Relaxed structures from a DFT study of Hf on Al's site next to interstitial H in Al2O3 (C2/m)

They can include metastable forms, forms that only their symmetry keeps from distorting, and reference structures, such as a clean host or a free molecule. Many lattices were held, and may come from another functional. Learned potentials proposed many of the starting structures, and made any amorphous part.

A supercell with the defect (75 Al, 1 H, 1 Hf and 114 O atoms, charge -2), relaxed in r2SCAN:
191
Lattice="1.3533 11.64 -5.4554 -10.4556 5.82 -5.4297 3.1978 7.275 10.8979" pbc="T T T"
Al -8.462 14.498 -9.256
Al -8.465 17.431 -9.259
O -8.129 12.012 -7.622
O -8.062 14.637 -7.551
O -8.039 17.481 -7.562
Al -5.251 13.038 -7.053
Al -5.21 15.976 -7.044
O -4.287 14.514 -6.77
Hf -7.958 10.182 -6.726
O -4.278 11.621 -6.743
Al -8.378 13.211 -6.359
Al -2.448 14.531 -6.443
Al -8.352 16.049 -6.422
O -0.635 11.615 -5.81
O -6.506 13.164 -5.771
O -6.503 16.028 -5.797
O -6.498 18.909 -5.795
O -6.309 10.182 -5.423
O -2.611 10.183 -5.072
O -2.59 13.104 -5.072
O -2.584 16.003 -5.093
O -8.449 8.628 -5.022
O -8.445 11.734 -5.028
O -8.508 14.6 -5.046
Al -0.784 10.179 -4.46
Al -0.76 13.091 -4.47
Al -6.646 5.81 -4.429
Al -6.642 14.555 -4.435
Al -6.656 17.461 -4.442
Al -6.667 20.369 -4.429
Al -6.66 8.731 -4.32
Al -6.658 11.635 -4.322
O 1.06 10.155 -4.126
O 1.076 13.081 -4.119
O -4.804 14.569 -4.111
O -4.813 17.475 -4.128
O -4.811 8.695 -4.01
O -4.81 11.682 -4.013
Al -3.854 7.26 -3.815
Al -3.914 10.188 -3.833
Al -3.86 13.12 -3.807
Al -3.869 16.022 -3.843
O -6.957 4.355 -3.295
O -6.964 7.238 -3.256
O -1.088 8.729 -3.325
O -1.081 11.644 -3.317
O -6.963 13.129 -3.261
O -1.061 14.552 -3.336
O -6.964 16.015 -3.305
O -6.979 18.911 -3.303
O -6.994 21.816 -3.293
O -7.053 10.185 -3.152
O -3.471 18.925 -2.15
O -3.477 4.349 -2.121
O -3.463 7.263 -2.104
O -3.48 10.192 -2.112
O -3.457 13.112 -2.098
O -3.464 16.003 -2.148
Al -0.633 17.462 -1.674
Al -0.668 5.834 -1.65
Al -6.548 7.253 -1.565
Al -0.696 8.758 -1.618
Al -0.685 11.659 -1.61
Al -6.556 13.106 -1.564
Al -0.656 14.557 -1.632
Al -6.561 16.012 -1.595
Al -6.579 18.903 -1.591
Al -6.595 21.803 -1.588
O 0.22 4.362 -1.462
Al -6.556 10.184 -1.503
O 0.293 16.005 -1.379
O -5.617 5.793 -1.295
O 0.216 7.317 -1.288
O -5.623 8.717 -1.265
O 0.247 10.21 -1.314
O -5.622 11.65 -1.264
O 0.27 13.101 -1.326
O -5.617 14.562 -1.314
O -5.611 17.463 -1.34
O -5.639 20.358 -1.327
Al -3.776 5.805 -0.986
Al -3.787 8.73 -0.986
Al -3.788 11.653 -0.973
Al 2.119 13.111 -1.006
Al -3.781 14.57 -0.977
Al -3.755 17.462 -1.012
Al -3.796 20.345 -0.981
O -1.932 17.464 -0.48
O -1.957 2.901 -0.368
O -1.953 5.819 -0.378
O -1.974 8.749 -0.356
O -1.966 11.645 -0.35
O -1.941 14.542 -0.383
O -7.871 10.186 -0.305
O -7.868 13.086 -0.349
O 1.983 14.519 0.347
O -3.907 16.006 0.334
O -3.912 18.915 0.332
O -3.941 7.276 0.374
O -3.955 10.195 0.392
O 1.958 11.644 0.362
O -3.946 13.106 0.399
O -3.955 21.804 0.39
Al -2.038 15.987 0.94
Al -2.035 18.936 0.941
Al -2.086 4.354 0.963
Al -2.105 7.27 0.98
Al -2.127 10.188 1.008
Al -8.048 11.641 1.032
Al -2.113 13.098 1.013
O -0.19 15.926 1.207
O -6.311 17.458 1.215
O -0.184 18.993 1.218
O -0.239 4.355 1.28
O -0.271 7.263 1.32
O -6.18 8.747 1.34
O -0.285 10.176 1.321
O -0.265 13.072 1.31
O -6.18 14.586 1.281
O -6.191 20.328 1.275
O -6.192 11.66 1.351
Al 0.689 2.894 1.595
Al 0.695 5.812 1.591
Al -5.235 7.293 1.613
Al 0.648 8.722 1.614
Al -5.249 10.21 1.641
Al 0.661 11.622 1.603
Al 0.702 14.509 1.599
Al -5.211 16.097 1.607
Al 0.571 17.457 1.595
Al -5.216 18.82 1.603
Al -5.256 13.138 1.652
O -1.968 17.461 1.957
O -2.409 5.808 2.09
O -2.424 8.725 2.129
O -2.427 11.637 2.146
O -2.387 14.555 2.115
O -2.387 20.364 2.115
H -4.321 17.457 2.252
O 1.067 2.911 3.315
O 1.066 5.822 3.312
O 1.068 8.726 3.305
O -4.842 10.16 3.343
O 1.054 11.641 3.304
O 1.069 14.549 3.305
O -4.929 15.625 3.281
O 1.051 17.456 3.292
O 1.088 20.361 3.327
O -4.865 13 3.36
Al -2.135 17.46 3.748
Al -2.012 8.735 3.833
Al -2.062 14.604 3.848
Al -2.028 11.657 3.855
O -1.067 7.281 4.079
O -1.084 10.195 4.119
O -1.105 13.122 4.122
O -1.086 16.021 4.149
O -7.016 11.614 4.158
O -7.047 14.505 4.186
Al 0.763 4.373 4.449
Al 0.76 10.18 4.434
Al 0.734 13.109 4.435
Al 0.72 16.011 4.438
Al 0.723 18.895 4.446
Al 0.757 7.271 4.454
Al -5.165 11.585 4.493
Al -5.187 14.427 4.547
O 2.57 10.18 5.036
O 2.553 13.103 5.041
O -3.3 8.741 5.073
O -3.311 11.612 5.112
O -3.311 14.478 5.134
O 2.563 16.005 5.073
O 0.586 5.817 5.814
O 0.626 8.741 5.783
O 0.583 11.641 5.795
O 0.593 14.552 5.801
O -5.317 13.036 5.865
Al 2.452 8.736 6.42
Al 2.374 11.642 6.428
Al 2.434 14.544 6.417
Al -3.451 10.178 6.464
O -1.6 10.189 6.776
O -1.607 13.089 6.798
Al -0.623 8.76 7.067
Al -0.677 11.639 7.072
O 2.116 7.278 7.574
O 2.059 10.157 7.552
O 2.057 13.121 7.553
Al 2.491 7.245 9.287
Al 2.523 10.167 9.252

A supercell with the defect (39 Al, 1 H, 1 Hf and 60 O atoms, charge -2), relaxed in r2SCAN:
101
Lattice="4.5511 -7.275 5.4425 -4.5511 -7.275 -5.4425 2.7066 0 -10.9108" pbc="T T T"
Al -1.14 -7.312 -14.723
O -0.767 -7.287 -13.017
Al -1.111 -8.74 -11.893
Al -1.108 -5.816 -11.897
O 0.742 -11.641 -11.347
O 0.739 -8.738 -11.282
O 0.734 -5.823 -11.274
O 0.735 -2.91 -11.275
O -1.236 -7.293 -10.522
Al 0.646 -10.167 -9.958
Al 0.598 -7.273 -9.911
Al 0.595 -4.366 -9.922
O 2.502 -13.175 -9.668
O 2.502 -10.109 -9.667
O 2.443 -7.263 -9.585
O 2.452 -4.366 -9.638
O 2.443 -1.47 -9.585
Al 3.267 -11.642 -9.296
Al 3.411 -8.697 -9.28
Al -2.521 -7.34 -9.258
Al 3.397 -5.813 -9.333
Al 3.397 -2.919 -9.333
O 0.726 -11.642 -8.939
O 0.308 -8.732 -8.795
O 0.292 -5.815 -8.779
O 0.292 -2.918 -8.779
O 3.765 -11.642 -7.609
O 3.785 -8.721 -7.574
O -2.13 -7.226 -7.555
O 3.756 -5.831 -7.618
O 3.756 -2.902 -7.618
Al 0.579 -11.641 -7.152
Al 0.662 -8.784 -7.07
Al 0.68 -5.83 -7.064
Al 0.68 -2.903 -7.064
O 1.638 -13.081 -6.768
O 1.639 -10.202 -6.768
O 1.606 -7.299 -6.804
O 1.625 -4.367 -6.808
O 1.605 -1.435 -6.804
Al 3.443 -10.192 -6.455
Al 3.44 -7.268 -6.451
Al -2.439 -5.798 -6.451
Al 3.48 -4.366 -6.487
Al -2.464 -8.633 -6.369
O -0.588 -8.699 -5.79
O 5.29 -7.27 -5.84
O -0.633 -5.817 -5.84
O -0.633 -2.916 -5.84
O -0.376 -11.641 -5.464
O 3.31 -11.642 -5.089
O 3.315 -8.716 -5.08
O -2.579 -7.273 -5.069
O 3.327 -5.822 -5.137
O 3.326 -2.911 -5.137
Al 5.149 -8.735 -4.468
Al -0.725 -7.269 -4.472
Al 5.196 -5.842 -4.515
Al -0.733 -10.183 -4.368
Al -0.841 -4.366 -4.449
O 1.093 -7.228 -4.183
O 0.936 -4.366 -4.238
O 1.092 -1.505 -4.183
O 1.109 -13.146 -4.056
O 1.109 -10.137 -4.056
Al 1.995 -11.642 -3.864
Al 2.038 -5.719 -3.862
Al 2.038 -3.013 -3.862
Al 2.03 -8.668 -3.816
O 4.86 -7.276 -3.352
O -1.054 -8.706 -3.295
O -1.126 -5.852 -3.334
O -1.126 -2.881 -3.333
O -1.142 -11.641 -3.223
H 2.942 -4.366 -3.225
O 2.333 -6.185 -2.194
O 2.333 -2.548 -2.195
O 2.416 -11.641 -2.149
O 2.421 -8.782 -2.112
Al -0.643 -11.642 -1.583
Al -0.674 -8.739 -1.596
Al 5.213 -7.224 -1.627
Al -0.685 -5.831 -1.634
Al -0.684 -2.902 -1.634
O 0.214 -4.367 -1.448
O 0.278 -13.099 -1.325
O 0.278 -10.184 -1.325
O 0.226 -7.293 -1.272
Hf 2.503 -4.367 -1.302
O 0.227 -1.44 -1.271
Al 2.112 -10.21 -1.008
Al 2.086 -7.376 -0.927
O 3.963 -7.309 -0.347
O 1.915 -11.642 0.359
O 1.971 -8.735 0.373
O 2.015 -5.899 0.394
O 2.014 -2.834 0.394
Al 3.826 -8.738 0.971
Al 3.818 -5.824 1.075
O 3.496 -7.303 2.148
Al 3.878 -7.27 3.847

A supercell with the defect (39 Al, 1 H, 1 Hf and 60 O atoms, charge -2), relaxed in HSE06:
101
Lattice="4.5511 -7.275 5.4425 -4.5511 -7.275 -5.4425 2.7066 0 -10.9108" pbc="T T T"
Al -1.14 -7.312 -14.723
O -0.77 -7.287 -13.016
Al -1.113 -8.74 -11.893
Al -1.11 -5.816 -11.898
O 0.741 -11.641 -11.349
O 0.738 -8.739 -11.283
O 0.734 -5.823 -11.277
O 0.734 -2.91 -11.277
O -1.236 -7.292 -10.52
Al 0.646 -10.166 -9.959
Al 0.598 -7.273 -9.91
Al 0.595 -4.366 -9.923
O 2.504 -13.175 -9.669
O 2.504 -10.109 -9.668
O 2.444 -7.264 -9.586
O 2.453 -4.366 -9.639
O 2.443 -1.469 -9.586
Al 3.264 -11.642 -9.296
Al 3.411 -8.697 -9.28
Al -2.523 -7.34 -9.258
Al 3.395 -5.814 -9.333
Al 3.395 -2.919 -9.333
O 0.731 -11.642 -8.945
O 0.311 -8.732 -8.795
O 0.296 -5.815 -8.78
O 0.296 -2.918 -8.78
O 3.762 -11.642 -7.609
O 3.781 -8.721 -7.574
O -2.134 -7.227 -7.555
O 3.751 -5.831 -7.618
O 3.751 -2.902 -7.618
Al 0.579 -11.641 -7.158
Al 0.663 -8.785 -7.07
Al 0.682 -5.83 -7.065
Al 0.682 -2.903 -7.065
O 1.637 -13.08 -6.768
O 1.638 -10.203 -6.768
O 1.604 -7.299 -6.804
O 1.624 -4.367 -6.808
O 1.604 -1.434 -6.804
Al 3.442 -10.192 -6.456
Al 3.438 -7.268 -6.451
Al -2.439 -5.798 -6.452
Al 3.479 -4.366 -6.488
Al -2.465 -8.633 -6.37
O -0.588 -8.699 -5.792
O 5.289 -7.27 -5.841
O -0.632 -5.817 -5.843
O -0.632 -2.916 -5.843
O -0.384 -11.642 -5.46
O 3.31 -11.642 -5.087
O 3.315 -8.716 -5.078
O -2.578 -7.275 -5.067
O 3.326 -5.823 -5.136
O 3.326 -2.91 -5.137
Al 5.149 -8.735 -4.468
Al -0.724 -7.27 -4.472
Al 5.196 -5.843 -4.516
Al -0.734 -10.184 -4.364
Al -0.838 -4.366 -4.449
O 1.094 -7.229 -4.183
O 0.938 -4.367 -4.237
O 1.094 -1.504 -4.183
O 1.109 -13.145 -4.056
O 1.109 -10.138 -4.056
Al 1.993 -11.642 -3.864
Al 2.037 -5.721 -3.861
Al 2.037 -3.012 -3.861
Al 2.028 -8.669 -3.815
O 4.862 -7.276 -3.353
O -1.051 -8.706 -3.294
O -1.122 -5.853 -3.335
O -1.122 -2.88 -3.335
O -1.141 -11.641 -3.218
H 2.955 -4.366 -3.222
O 2.329 -6.18 -2.191
O 2.329 -2.553 -2.192
O 2.413 -11.642 -2.149
O 2.418 -8.782 -2.112
Al -0.641 -11.641 -1.581
Al -0.672 -8.739 -1.595
Al 5.214 -7.224 -1.627
Al -0.682 -5.83 -1.636
Al -0.682 -2.903 -1.636
O 0.215 -4.367 -1.449
O 0.278 -13.099 -1.323
O 0.278 -10.184 -1.322
O 0.225 -7.293 -1.271
Hf 2.509 -4.367 -1.302
O 0.225 -1.44 -1.271
Al 2.112 -10.211 -1.009
Al 2.086 -7.375 -0.927
O 3.963 -7.31 -0.35
O 1.917 -11.642 0.361
O 1.972 -8.734 0.375
O 2.015 -5.899 0.396
O 2.014 -2.835 0.396
Al 3.827 -8.738 0.97
Al 3.817 -5.823 1.079
O 3.5 -7.302 2.148
Al 3.879 -7.269 3.847

A supercell with the defect (39 Al, 1 H, 1 Hf and 60 O atoms, charge -2), relaxed in PBEsol:
101
Lattice="4.5511 -7.275 5.4425 -4.5511 -7.275 -5.4425 2.7066 0 -10.9108" pbc="T T T"
Al -1.13 -7.316 -14.718
O -0.747 -7.286 -13.011
Al -1.114 -8.735 -11.892
Al -1.102 -5.815 -11.896
O 0.741 -11.642 -11.341
O 0.735 -8.733 -11.276
O 0.74 -5.819 -11.268
O 0.741 -2.914 -11.268
O -1.236 -7.29 -10.527
Al 0.643 -10.161 -9.96
Al 0.599 -7.271 -9.91
Al 0.594 -4.366 -9.918
O 2.498 -13.19 -9.683
O 2.498 -10.092 -9.682
O 2.444 -7.26 -9.583
O 2.449 -4.366 -9.636
O 2.443 -1.473 -9.583
Al 3.233 -11.641 -9.293
Al 3.421 -8.692 -9.275
Al -2.515 -7.341 -9.255
Al 3.405 -5.81 -9.332
Al 3.405 -2.922 -9.331
O 0.762 -11.642 -8.937
O 0.291 -8.73 -8.798
O 0.278 -5.815 -8.779
O 0.277 -2.918 -8.779
O 3.776 -11.642 -7.612
O 3.804 -8.722 -7.569
O -2.109 -7.225 -7.551
O 3.769 -5.833 -7.613
O 3.77 -2.899 -7.613
Al 0.583 -11.641 -7.151
Al 0.653 -8.794 -7.071
Al 0.675 -5.832 -7.063
Al 0.674 -2.901 -7.062
O 1.647 -13.08 -6.763
O 1.648 -10.204 -6.763
O 1.605 -7.304 -6.805
O 1.628 -4.366 -6.809
O 1.604 -1.429 -6.805
Al 3.45 -10.194 -6.454
Al 3.479 -4.366 -6.486
Al -2.463 -8.631 -6.367
Al 3.437 -7.273 -6.45
Al -2.443 -5.796 -6.446
O -0.59 -8.702 -5.78
O 5.286 -7.275 -5.835
O -0.633 -5.813 -5.828
O -0.634 -2.92 -5.828
O -0.375 -11.642 -5.477
O 3.312 -11.641 -5.093
O 3.315 -8.719 -5.085
O -2.578 -7.268 -5.074
O 3.327 -5.82 -5.138
O 3.326 -2.913 -5.138
Al 5.149 -8.737 -4.468
Al -0.727 -7.266 -4.471
Al 5.194 -5.847 -4.517
Al -0.737 -10.179 -4.375
Al -0.852 -4.367 -4.446
O 1.091 -7.228 -4.182
O 0.933 -4.367 -4.236
O 1.09 -1.506 -4.182
O 1.102 -13.147 -4.053
O 1.102 -10.137 -4.052
Al 1.997 -11.642 -3.862
Al 2.038 -5.719 -3.862
Al 2.037 -3.014 -3.862
Al 2.036 -8.668 -3.812
O 4.842 -7.278 -3.355
O -1.08 -8.703 -3.3
O -1.14 -5.851 -3.331
O -1.14 -2.882 -3.331
O -1.171 -11.641 -3.237
H 2.99 -4.367 -3.212
O 2.342 -6.187 -2.194
O 2.345 -2.547 -2.195
O 2.432 -11.642 -2.146
O 2.442 -8.783 -2.108
Al -0.651 -11.642 -1.595
Al -0.683 -8.738 -1.599
Al 5.204 -7.215 -1.628
Al -0.681 -5.829 -1.633
Al -0.681 -2.904 -1.633
O 0.239 -4.367 -1.447
O 0.278 -13.099 -1.337
O 0.278 -10.184 -1.336
O 0.231 -7.295 -1.272
Hf 2.496 -4.367 -1.305
O 0.232 -1.438 -1.272
Al 2.108 -10.213 -1.003
Al 2.087 -7.378 -0.925
O 3.961 -7.307 -0.337
O 1.9 -11.642 0.358
O 1.972 -8.741 0.368
O 2.013 -5.889 0.376
O 2.011 -2.844 0.376
Al 3.823 -8.742 0.972
Al 3.814 -5.83 1.068
O 3.47 -7.305 2.143
Al 3.869 -7.27 3.844

A supercell with the defect (39 Al, 1 H, 1 Hf and 60 O atoms, charge -2), relaxed in RPBE:
101
Lattice="4.5511 -7.275 5.4425 -4.5511 -7.275 -5.4425 2.7066 0 -10.9108" pbc="T T T"
Al -1.131 -7.316 -14.718
O -0.735 -7.285 -13.016
Al -1.111 -8.735 -11.897
Al -1.099 -5.815 -11.9
O 0.746 -11.642 -11.344
O 0.74 -8.733 -11.276
O 0.743 -5.82 -11.266
O 0.743 -2.913 -11.266
O -1.241 -7.29 -10.528
Al 0.64 -10.162 -9.958
Al 0.593 -7.273 -9.905
Al 0.588 -4.367 -9.913
O 2.497 -13.187 -9.676
O 2.497 -10.097 -9.674
O 2.439 -7.262 -9.58
O 2.446 -4.367 -9.633
O 2.438 -1.472 -9.58
Al 3.245 -11.642 -9.294
Al 3.42 -8.693 -9.275
Al -2.514 -7.344 -9.253
Al 3.402 -5.811 -9.333
Al 3.402 -2.922 -9.332
O 0.739 -11.642 -8.938
O 0.277 -8.732 -8.794
O 0.263 -5.816 -8.774
O 0.263 -2.918 -8.774
O 3.793 -11.642 -7.616
O 3.817 -8.723 -7.574
O -2.09 -7.223 -7.556
O 3.78 -5.835 -7.62
O 3.781 -2.898 -7.619
Al 0.58 -11.641 -7.153
Al 0.65 -8.795 -7.071
Al 0.675 -5.833 -7.063
Al 0.674 -2.9 -7.062
O 1.649 -13.08 -6.768
O 1.649 -10.204 -6.768
O 1.605 -7.306 -6.81
O 1.629 -4.367 -6.813
O 1.605 -1.428 -6.809
Al 3.452 -10.194 -6.458
Al 3.44 -7.273 -6.455
Al -2.436 -5.795 -6.453
Al 3.484 -4.367 -6.493
Al -2.458 -8.63 -6.371
O -0.584 -8.704 -5.776
O 5.291 -7.275 -5.834
O -0.628 -5.813 -5.826
O -0.628 -2.92 -5.826
O -0.365 -11.642 -5.465
O 3.305 -11.642 -5.094
O 3.309 -8.718 -5.086
O -2.583 -7.268 -5.076
O 3.322 -5.821 -5.142
O 3.322 -2.913 -5.142
Al 5.144 -8.736 -4.463
Al -0.731 -7.265 -4.465
Al 5.191 -5.847 -4.515
Al -0.742 -10.177 -4.367
Al -0.855 -4.366 -4.441
O 1.087 -7.226 -4.176
O 0.93 -4.367 -4.227
O 1.087 -1.507 -4.176
O 1.101 -13.15 -4.044
O 1.101 -10.133 -4.044
Al 1.993 -11.642 -3.864
Al 2.041 -5.718 -3.863
Al 2.041 -3.016 -3.863
Al 2.037 -8.665 -3.811
O 4.829 -7.276 -3.351
O -1.096 -8.702 -3.293
O -1.157 -5.85 -3.326
O -1.158 -2.882 -3.326
O -1.187 -11.641 -3.23
H 2.976 -4.367 -3.227
O 2.449 -11.641 -2.153
O 2.367 -6.195 -2.203
O 2.369 -2.538 -2.203
O 2.461 -8.785 -2.113
Al -0.648 -11.641 -1.595
Al -0.681 -8.737 -1.598
Al 5.202 -7.213 -1.628
Al -0.684 -5.828 -1.633
Al -0.684 -2.905 -1.633
O 0.235 -4.366 -1.448
O 0.282 -13.1 -1.341
O 0.282 -10.183 -1.34
O 0.235 -7.293 -1.28
Hf 2.508 -4.367 -1.308
O 0.236 -1.44 -1.28
Al 2.115 -10.213 -1.01
Al 2.092 -7.378 -0.928
O 3.967 -7.305 -0.333
O 1.9 -11.641 0.355
O 1.967 -8.74 0.366
O 2.007 -5.892 0.377
O 2.006 -2.841 0.377
Al 3.82 -8.742 0.977
Al 3.81 -5.83 1.076
O 3.455 -7.306 2.15
Al 3.87 -7.271 3.845
